First-principles data

r2SCAN predicts that the orthorhombic Cu₂Zn₃ (010) surface (space group #43) (9.2 Å film) has a density of states within about 0.2 eV of the Fermi level of 0.312 states/eV per atom.
HSE12s+SOC gives the fluorite-type PtSn₂ (110) surface (space group #225) (9.1 Å film) a density of states within about 0.2 eV of the Fermi level of 0.270 states/eV per atom.
TASK gives the tetragonal IrSn₄ (100) surface (space group #125) (6.3 Å film) a density of states within about 0.2 eV of the Fermi level of 0.483 states/eV per atom.
r2SCAN predicts that a thin (110)-oriented layer of WIr₂Ga (about 10 Å thick, with In for the outermost Ga) has a density of states within about 0.2 eV of the Fermi level of 0.590 states/eV per atom.
HSE06 predicts that the tetragonal WPt₄Cu₃ (100) surface (space group #139) (3.9 Å film) has a density of states within about 0.2 eV of the Fermi level of 0.532 states/eV per atom.
PBEsol gives the orthorhombic Pd₃Au₃Cu₂ (100) surface (space group #71) (9.8 Å film) a density of states within about 0.2 eV of the Fermi level of 0.522 states/eV per atom.
r2SCAN gives the tetragonal RhNiCu₂ (100) surface (space group #119) (7.3 Å film) a density of states within about 0.2 eV of the Fermi level of 0.834 states/eV per atom, a spin polarisation near the Fermi level of -48.07 % and a largest spin moment on one atom of 0.931 μB.
PBEsol gives monoclinic In₂AlF₆ (space group #12) a density of states within about 0.2 eV of the Fermi level of 0.059 states/eV per atom, a shear modulus (Hill average) of 29.10 GPa, a Young's modulus (Hill average) of 73.51 GPa, a Poisson's ratio (Hill average) of 0.263, a longitudinal speed of sound in a polycrystal of 4.296 km/s and a transverse speed of sound in a polycrystal of 2.437 km/s.
r2SCAN predicts that the (110) surface of La2Rh2Au (space group Cmmm) (11.4 Å film) has a density of states within about 0.2 eV of the Fermi level of 0.536 states/eV per atom.
HSE06 predicts that the tetragonal Sc₅SnBi₄ (110) surface (space group #87) (19.8 Å film) has a density of states within about 0.2 eV of the Fermi level of 0.276 states/eV per atom.
HSE06 predicts that the tetragonal Hf₂Au₃ (100) surface (space group #129) (5.3 Å film) has a density of states within about 0.2 eV of the Fermi level of 0.495 states/eV per atom.
r2SCAN gives the (11-20) surface of YHfP2 (space group R-3m) (3.8 Å film) (remark: doubtful) a density of states within about 0.2 eV of the Fermi level of 0.484 states/eV per atom.
PBEsol predicts that the hexagonal Y₂SnC (10-10) surface (space group #194) (12.4 Å film) (remark: doubtful) has a density of states within about 0.2 eV of the Fermi level of 0.520 states/eV per atom.
r2SCAN+rVV10 predicts that the trigonal Ti₂C (11-20) surface (space group #164) (9.1 Å film) has a density of states within about 0.2 eV of the Fermi level of 0.848 states/eV per atom.
HSE06 gives the hexagonal TiNb₂N₃ (11-20) surface (space group #187) (4.4 Å film) a density of states within about 0.2 eV of the Fermi level of 0.423 states/eV per atom.
HSE06 predicts that rhombohedral Mo₂AlC (space group #160) has a density of states within about 0.2 eV of the Fermi level of 0.370 states/eV per atom and a mean Fermi velocity of 6.049 10⁵ m/s.